Formula & Symmetry & Case & Theory & Theoretical minimum direct energy gap [eV] \\
\hline
Cd$_{3}$ZnSe$_{4}$ & Cm, monoclinic & +2% biaxial strain in (010), no Poisson relaxation & GGA-PBEsol & 0.441 \\
Zn5S3SeTe & Imm2 & -1.5% biaxial strain in the (001) plane & HSE & 2.150 \\